First-principles data

ωB97X-D3(BJ) run on gaseous NbF2Cl2⁺, singlet, cation of: dichlorodifluoroniobium finished: Nb–F distance (center to ligand) = 1.794 Å, Nb–Cl distance (center to ligand) = 2.183 Å, Cl–Nb–Cl valence angle = 109 degrees, angle subtended at Nb by Cl and F = 109 degrees, F–Nb–F valence angle = 111 degrees
binary-encounter-Bethe (BEB) theory on Hartree-Fock orbitals with an ωB97M-V threshold run on gaseous MoBr2(CO), name: dibromo(carbonyl)molybdenum (remark: not checked against measurements; Hartree-Fock's electronic state may differ from DFT's) finished: ⟨σ_ion v⟩ for Maxwellian electrons at kT_e = 2 eV = 6.1e-16 m³/s, ⟨σ_ion v⟩ for Maxwellian electrons at kT_e = 3 eV = 4.4e-15 m³/s, ⟨σ_ion v⟩ for Maxwellian electrons at kT_e = 5 eV = 2.6e-14 m³/s, ⟨σ_ion v⟩ for Maxwellian electrons at kT_e = 10 eV = 1.2e-13 m³/s
r2SCAN meta-GGA run on amorphous In-Ga-Zn oxide (In:Ga:Zn = 2:1:1), Zn atom (bonded to 3 O; 3.62 Å from the defect) at an O vacancy holding one H (charge +1; as H on metal; the missing O was bonded to 3 In and 1 Zn; nearest metals Zn at 1.9 Å, In at 2.1 Å, In at 2.5 Å, In at 2.6 Å and Zn at 3.5 Å) (remark: such values missed their lab check; a learned potential made the glass) finished: ⁶⁷Zn quadrupolar coupling constant C_Q = 57.1 MHz, ηQ = 0.38
r2SCAN+rVV10 run on pristine Cu(111), Cl atom (bonded to Mo, and to 2 Cu of the surface; one of 2 alike) of intact adsorbed MoOCl4, at a coverage of 1.14/nm² (remark: at best metastable, as a reacted form is lower) finished: chlorine–molybdenum bond length = 2.44 Å, distance from Cl to the nearest surface Cu atom = 2.44 Å, longest Cl–Cu bond length to the surface = 2.56 Å, vertical position with respect to the top non-H surface atom prior to adsorption = 2.2 Å
r2SCAN with semicore states run on amorphous In-Ga oxide (In:Ga = 1:5), 60 Ga atoms, defect-free, quenched sample 1 (remark: such values missed their lab check; a learned potential made the glass) finished: mean absolute ⁷¹Ga quadrupolar coupling constant C_Q over all sites = 17.7 MHz, average absolute nuclear quadrupole coupling constant (C_Q) of ⁷¹Ga for the 31 sites with 4-fold oxygen coordination = 18.1 MHz, average absolute nuclear quadrupole coupling constant (C_Q) of ⁷¹Ga for the 25 sites with 5-fold oxygen coordination = 18.1 MHz, average absolute nuclear quadrupole coupling constant (C_Q) of ⁷¹Ga for the 4 sites with 6-fold oxygen coordination = 12.1 MHz
HSE06 ΔSCF on r2SCAN geometries run on monoclinic InGaZnO4 (P2/m), Si-Si pair (Si_Ga–Si_Ga), Ga and Zn ordered in rows, charge +2, atom: O with 1 Si at 1.63 Å and 2 Zn at 2.00 Å, 1.6 Å from the defect (remark: such values missed their lab check) finished: O 1s binding energy shift with respect to the corresponding site in the pristine bulk = 1.20 eV, O 1s binding energy minus its site-averaged value in the defect-free lattice = 1.27 eV
r2SCAN+rVV10 run on Ga(NEt2)3 adsorbed on hydroxylated α-Al2O3(0001), with 15.3 bridging OH per nm², not dissociated, surface concentration 0.73E14 cm-2 (remark: a bond of the surface opens) finished: Bader net charge on the adsorbed molecule or its fragments = 0.01 e, vacuum level shift ΔE_vac due to adsorption = 0.48 eV
transition-state theory on HSE06-D3(BJ)//r2SCAN+rVV10 run on amorphous WO3, OH coverage 4.1 nm⁻² (native WOx model), reaction Hf(NEtMe)4 → Hf(NEtMe)3* + NEtMe* (Hf(NEtMe)4 = tetrakis(ethylmethylamido)hafnium), cell footprint 1.46 nm², gas pressure set to 10 Pa (remark: r2SCAN+rVV10 missed its lab check on sticking probabilities; from a constrained structure, not a true saddle; one patch of a glass that a learned potential made; with estimated vibrations) finished: log10(k/s⁻¹) from the adsorbed state at 250 °C = 10.4
LAK on r2SCAN geometries run on amorphous In-Ga-Zn oxide (In:Ga:Zn = 1:2:1), Ga atom (bonded to 5 O; 3.75 Å from the defect) at an O vacancy (charge 0; the missing O was bonded to 1 In and 2 Ga; nearest metals In at 1.6 Å, Ga at 1.7 Å, Ga at 2.1 Å, Ga at 3.5 Å and Ga at 3.7 Å) (remark: such values missed their lab check; a learned potential made the glass) finished: ⁷¹Ga QCC (C_Q) = 15.0 MHz
r2SCAN meta-GGA run on layered hexagonal GaN alloyed with Zn and Ta (8.33% and 4.17% of the cation sublattice, respectively), flat layers imposed, relaxed lattice parameters and positions (zero stress), one Ga42Zn4Ta2N48 SQS, no configurational averaging (remark: not checked against measurements) finished: a = 3.317 Å, c-axis lattice parameter = 4.767 Å
PBE0-D3(BJ) run on gaseous FeBr2 finished: Fe-Br bond length (central atom to ligand) = 2.271 Å, IAO charge on the central Fe = 1.18 e, Q_Bader of the central Fe = 1.17 e
transition-state theory on r2SCAN+rVV10 run on amorphous SiO2 of low density, one HF molecule, at one cell's bottleneck, in a ring of 13 Si and 13 O atoms, centred 2.92 Å from the nearest atom of the undisturbed glass, closest contact H to O 2.60 Å (remark: not checked against measurements; the glass is a bond-switching model; a lower path may be missing; uncertain by an order of magnitude or more; a real film may be far more permeable) finished: log10 permeability coefficient (mol m⁻¹ s⁻¹ Pa⁻¹) for that cell at 200 °C, dilute gas = -11.0, log10 permeability coefficient (mol m⁻¹ s⁻¹ Pa⁻¹) for that cell at 400 °C, dilute gas = -11.5, log10 permeability coefficient (mol m⁻¹ s⁻¹ Pa⁻¹) for that cell at 900 °C, dilute gas = -11.9
r2SCAN+rVV10 run on (2×1)-reconstructed Si0.5Ge0.5(100) surface with each dimer atom terminated by one chlorine atom, etch step (*Ge)(*Si)(*SiCl)GeCl + HCl(g) → (*Si)(*SiCl)GeCl2 + *GeH (HCl breaking the Ge-Ge back bond), at the Ge that starts bonded to Cl at 2.16, Si at 2.40, Si at 2.47 and Ge at 2.44 Å, whose 2.44 Å bond breaks, 1.22 nm² cell (remark: one random arrangement of the alloy) finished: dipole change Δμ per cell along the outward surface normal (TS minus starting surface) = 0.02 e Å, Hirshfeld partial charge on the reacting chlorine in the transition state = 0.00 e, Hirshfeld partial charge on the reacting hydrogen in the transition state = 0.01 e, out-of-plane dipole change per cell with the reaction products still adsorbed (relative to the surface before reaction, positive outwards) = -0.04 e Å
HSE06 hybrid DFT run on a Si dangling bond (backed by two Si and one Ge) with added Cl near the interface of HfO2/SiO2 on Si0.75Ge0.25(001) strained to Si, 0.5 Å into the Si0.75Ge0.25 from interface 1, the upper (001) face of Si0.75Ge0.25 against SiO2 (remark: one site in one model; the site was built around H, so may be tight; a lower structure may be missing; not checked against measurements) finished: final-minus-initial energy of the passivation reaction, exchanging atoms with molecular Cl2, at EF = Ev + Eg/2 of Si0.75Ge0.25 = -2.74 eV, passivation reaction energy (negative if exothermic) from HCl, releasing 1/2 H2 (Fermi level at mid-gap of Si0.75Ge0.25) = -1.76 eV
PBE0-D3(BJ)//ωB97X-D3(BJ) run on gas-phase ion-pair formation e⁻ + WO(NMe2) → WO⁺ + NMe2⁻ + e⁻ (remark: not checked against measurements) finished: reaction threshold energy from thermochemistry at 0 K = 11.05 eV
rev-vdW-DF2 run on *CH2NHCHC → *CHNHCHC + *H over Ni(111) (remark: not checked against measurements) finished: reaction energy with each species adsorbed separately = -0.26 eV
rev-vdW-DF2 run on *CH3CHCH → *CH3CCH + *H over Mo(111) (remark: not checked against measurements) finished: reaction energy with each species adsorbed separately = -0.67 eV
r2SCAN-D4//ωB97X-D3(BJ) run on reaction SeH(NCO)(g) + e⁻ → Se(NCO)(g) + H⁻(g) (remark: not checked against measurements) finished: reaction threshold energy from thermochemistry at 0 K = 2.25 eV
RPBE//rev-vdW-DF2 run on Zn–acac bond cleavage (Zn(acac)* → Zn* + acac*) on the Rh(111) facet, acac: acetylacetonate (remark: this method puts whole depositions too far uphill) finished: reaction energy with each species adsorbed separately = 0.26 eV
rev-vdW-DF2//r2SCAN+rVV10 run on EtI adsorbed on 4H-SiC(0001), with one OH on each top Si atom, not dissociated, surface concentration 1.02E14 cm-2 (remark: not checked against measurements; an idealized termination) finished: adsorption energy, defined as E(adsorbate/surface) − E(surface) − E(free adsorbate) = -0.32 eV
r2SCAN-D4/SMD//B3LYP-D4 with 12 explicit outer waters run on solution-phase equilibrium CHN4⁻ + [Ni(H2O)6]²⁺ ⇌ [Ni(CHN4)(H2O)5]⁺ + H2O (solvent: water), ligand, in any protonation state: tetrazolate (remark: the same calculation in ωB97M-V/SMD missed its lab check; the method's mean absolute error on like measurements is 1.9 log units) finished: log10 of the association constant at 25 °C = 3.9
PBE0-D3(BJ) on r2SCAN+rVV10 geometries run on amorphous SiN:H containing 20 at.% hydrogen (modeled as Si44N62H26), reaction Si-H + HF → Si-F + H2 of one molecule with one Si-H bond, min. found across such bonds (remark: barely checked against measurements; the glass is a bond-switching model; probably about 0.2 eV too low, to judge by coupled cluster on molecules) finished: barrier height ΔE‡ relative to the infinitely separated molecule and glass = 0.57 eV
r2SCAN + dilute-defect thermodynamics run on Al3Li (Pm-3m), Al vacancy (remark: not checked against measurements) finished: low-temperature effective formation energy at exact stoichiometry = 0.88 eV
r2SCAN + Landauer transport run on substitutional W on Al sites at the Σ3 (112)[1-10] STGB in CsCl-structured RuAl, 1.15 at/nm² of solute (remark: this method missed its lab check on pure metals' clean boundaries; may not be converged) finished: RA_doped − RA_clean = 0.053 fΩ m², AR = 0.708 fΩ m², ⟨R⟩, average electron reflection probability = 49.1 %, G/A (Landauer) = 0.6935 ×10¹⁵ S/m²
DFT (PBEsol) run on interfacial P in the Ir(111)/bcc-Ta(110) coincidence-lattice supercell, 0.77 nm² of interface per solute atom, supercell with 6:5 surface cells, rotation angle 19.5°, in-plane strains in Ta of 0.8% and -1.3% (remark: not checked against measurements; an idealized interface, with no sites tried inside the Ta) finished: E_seg,min (from a bulk Ir substitutional site, negative if bound) = -1.30 eV
r2SCAN+rVV10//rev-vdW-DF2 run on Co(CO)3* → Co(CO)2* + CO* on Si-terminated CoSi2(111) (remark: the same calculation in rev-vdW-DF2 missed its lab check; no saddle, as the path falls straight to the products) finished: peak energy of the proposed reaction pathway with respect to the adsorbed reactant = 0.02 eV
DFT-LDA run on wurtzite-type AlN with calcium substituted on 16.7% and vanadium on 8.33% of the cation sites, relaxed lattice parameters and positions (zero stress), one Al36Ca8V4N48 SQS, no configurational averaging (remark: the same calculation in r2SCAN+rVV10 missed its lab check) finished: high-frequency dielectric constant perpendicular to the c axis = 5.66, optical dielectric constant along the c-axis = 5.83
transition-state theory on r2SCAN-D4//PBE0-D3(BJ) run on gas-phase reaction La(iPrCp)3 + HF → La(iPrCp)2F + iPrCpH (remark: not checked against measurements; the saddle lies below the separated products; the reactants first form a complex; the barrier from the reactants' complex may be much higher; at the collision or kT/h limit) finished: log10 of the effective first-order rate constant in s⁻¹ for 100 Pa of coreactant at 200 °C = 6.9
scalar-relativistic CCSD(T) run on an isolated pair of neutral Kr and Cs atoms, lowest electronic state found, relative to the separate atoms (remark: not checked against measurements) finished: E_int at R = 0.9 Å = 393.7 eV, E_int at R = 1 Å = 266.7 eV, E_int at R = 1.1 Å = 186.8 eV, E_int at R = 1.2 Å = 133.0 eV, E_int at R = 1.3 Å = 95.95 eV, E_int at R = 1.4 Å = 69.94 eV
r2SCAN (VASP) run on cubic Ge (Fd-3m), substitutional Hf solute on the Ge site at a coherent (111) twin boundary, defect charge of 0 finished: QTAIM charge of Hf in the site adjacent to the fault plane = 1.5 e, closest hafnium–germanium contact at the position nearest the plane of the fault = 2.592 Å, off-center displacement of Hf at the site closest to the fault plane = 0.03 Å, Bader charge of Hf far from the fault = 1.5 e, shortest Hf–Ge bond length far from the fault = 2.604 Å, Hf off-site displacement (far from the fault plane) = 0.00 Å
r2SCAN+rVV10//rev-vdW-DF2 run on reaction RhF6* + AlI3* → RhF5* + AlFI3* on the Al/Rh-terminated RhAl(110) surface (remark: this method puts whole depositions too far uphill; an adsorbate has partly split) finished: reaction energy with each species adsorbed separately = -4.78 eV
r2SCAN on r2SCAN+rVV10 geometries run on pristine Ru(0001), surface Ru atom (bonded to H and 9 Ru, and to C of the adsorbate; level with the adsorbate-free surface's top heavy atom; one of 2 alike) beside the adsorbed product of the step Et* → CH2=CH2* + H* (earlier: Et is adsorbed alone), at a coverage of 0.99/nm² (remark: the product may have lower forms) finished: atoms-in-molecules (AIM) charge on Ru in the ground state = 0.03 e, Ru Bader charge (core-hole state, incl. hole charge) = -0.24 e